First-principles data

formula, system, method, "closest barium–arsenic distance, charge state +1 [Å]", Ba dopant offset from the lattice site at q = +1 [Å], "closest barium–arsenic distance, charge state 0 [Å]", Ba dopant offset from the lattice site at q = 0 [Å], "closest barium–arsenic distance, charge state -1 [Å]", Ba dopant offset from the lattice site at q = -1 [Å]
luzonite Ga3AlAs4, "barium at the gallium position, chemically ordered alloy", DFT-HSE06, 2.92, 0.98, 2.94, 0.91, 2.97, 0.72